Formula & Symmetry & System & Method & Remark & Result \\
\hline
RbPaS3 & Pm-3m & vacancy on the rubidium sublattice & r2SCAN+rVV10 with HSE06 band edges & further charges may be stable & transition level above valence band (+1/-1) 0.03 eV; transition level below conduction band (+1/-1) 2.10 eV \\
Cr3GaC(110) & Pm-3m & outermost layer a half-occupied layer of Cr, subsurface CrGaC & r²SCAN & - & outer atoms move out from slab middle (Cr) -0.15 Å \\
MgZnSe2 & R3m & zinc antisite on the selenium site, Wyck. 3a, frac. coords. 0 0 0.13, most defect-favoring growth limit & r2SCAN+rVV10 with HSE06 band edges & - & formation energy with Fermi level in mid gap 2.58 eV \\
BiTeO4 & C2 & vacancy on the tellurium sublattice, on the 4c site with fractional coordinates (0.23, 0.63, 0.64) & r2SCAN with HSE06 band edges & further charges may be stable & transition level above valence band (+1/-1) 1.27 eV; transition level below conduction band (+1/-1) 2.47 eV; transition level above valence band (-1/-2) 1.98 eV; transition level below conduction band (-1/-2) 1.76 eV \\
tetradymite-type Bi2Te2Se & R-3m & fluorine atom occupying a tellurium lattice site & r2SCAN+rVV10 with HSE06 band edges & - & transition level above valence band (+1/0) 0.70 eV; transition level below conduction band (+1/0) 0.00 eV \\
AlN & - & yttrium atom occupying an aluminum lattice site adjacent to a silicon atom occupying an aluminum lattice site & HSE06 & - & net spin moment (charge +1) 0 μB; net spin moment (charge 0) 1 μB; net spin moment (charge -1) 0 μB \\
Rb2Nb6VCl18(01-12) & R-3 & outermost layer Rb, subsurface Cl & r2SCAN+U & - & outer atoms move out from slab middle (Rb) -0.27 Å \\
MnInO3(11-20) & P63cm & outermost layer Mn3O5, subsurface O & r2SCAN+U & - & filled surface states above valence top 0.22 eV; tensile surface stress averaged over directions 1.1 N/m \\
Cu & - & dilute solid solution of hafnium & r²SCAN & it replaces Cu & heat of solution from its element 0.52 eV; heat of solution at saturation 1.32 eV; change of volume 10.9 Å³ per solute atom; strongest binding with a neighbouring vacancy 0.30 eV \\
MgO2(110) & Pa-3 & outermost layer O, subsurface Mg2O2, from the bulk band edges & HSE06 & - & electron affinity 1.1 eV \\
MgTi2O2(PO4)2 & P21/c & self-trapped hole (STH) & r²SCAN & - & trapping energy 0.94 eV; level above valence band 2.41 eV; distortion energy 1.47 eV; hopping barrier 0.49 eV \\
Zr4AlC2(010) & Cmcm & outermost layer 2 Zr, subsurface Zr and, on the other side, outermost layer Zr, subsurface Al & r²SCAN & - & mean surface energy 2.53 J/m²; mean tensile surface stress averaged over directions 0.6 N/m \\
Na14Mg2Te9 & P-3 & praseodymium atom occupying a sodium lattice site, Wyckoff position 6g (0.02, 0.35, 0.09) & r2SCAN+rVV10 with HSE06 band edges & further charges may be stable & emission width at 300 K (hole capture at charge +1) 0.38 eV \\
NiMn0.75Ti0.25O3 & R-3 & disordered solid solution & r2SCAN+U & - & formation energy -1.9 eV per atom \\
Zn2TeS & Cm & fluorine atom occupying a sulfur lattice site, Wyckoff position 2a (0.92, 0, 0.28) & r2SCAN with HSE06 band edges & - & zero phonon line (electron capture at charge 0) 1.16 eV; relaxation energy (electron capture at charge 0) 0.97 eV; mean phonon energy (electron capture at charge 0) 16 meV; lower bound on the Huang Rhys factor (electron capture at charge 0) 61.8; classical barrier to nonradiative capture (electron capture at charge 0) 0.01 eV \\
Mg3MoN4 & Pmn21 & interstitial N, in equilibrium with the phases into which the crystal would decompose & r2SCAN with HSE06 band edges & further charges may be stable & formation energy with Fermi level at valence band top (charge -3) 15.07 eV \\